DFT results

Q: What does DFT-HSE06 give for monoclinic Pb<sub>6</sub>STe<sub>5</sub> (C2/m) (remark: doubtful: it includes the strain energy of another functional's geometry)?
A: The ΔH<sub>f</sub> is -0.5 eV per atom.

Task: estimate the DFT-HSE06 result for Ag3CuPd2Sn2 (Amm2) (remark: doubtful: it includes the strain energy of another functional's geometry).
Answer: ΔH<sub>f</sub> -0.2 eV per atom

Task: estimate the DFT-HSE06 result for CuPdAg4 (C2/m).
Answer: ΔH<sub>f</sub> 0.0 eV per atom

Q: What does DFT-r2SCAN give for orthorhombic Hg<sub>5</sub>STe<sub>4</sub> (Imm2)?
A: The ΔH<sub>f</sub> is -0.2 eV per atom.